Calculated properties

dried amorphous SiO2, with strained, exposed Si and 1.4 free OH per nm², F atom (bonded to Si of the surface) of reacted XeF2 (split into FXe (on O) and F (on Si)), coverage 0.69 per nm² by r2SCAN+rVV10 (remark: one small patch, and a learned potential made the glass; the surface is metastable, as it has a lower form; other products may be lower) -> adsorbate–substrate bond distance d(F–Si) 1.58 angstrom, height above the topmost non-hydrogen atom of the adsorbate-free surface -0.1 angstrom
clean Si(100)-p(2×2) with buckled dimers, F atom (bonded to Si of the surface; one of 3 alike) of reacted SF4 (split into FS (on Si) and 3 × F (on Si)), adsorbed at an areal density of 0.85/nm² by r2SCAN+rVV10 (remark: other products may be lower) -> adsorbate–substrate bond distance d(F–Si) 1.61 angstrom, height above the topmost non-hydrogen atom of the adsorbate-free surface 1.2 angstrom
4H-SiC (P6$_{3}$mc), Ga$_{\mathrm{Si}}$-F$_{\mathrm{C}}$, 4H polytype, +2 charge state, C1 symmetry by r²SCAN -> d$_{min}$(F–Si) at the defect 1.860 angstrom, total spin moment m$_{spin}$ 0 Bohr magnetons
hafnon (HfSiO$_{4}$), Si$_{\mathrm{Hf}}$-F$_{\mathrm{O}}$, C1-symmetric defect with net charge -1 by PBEsol at r2SCAN's lattice -> length of the defect's F-Si bond 1.628 angstrom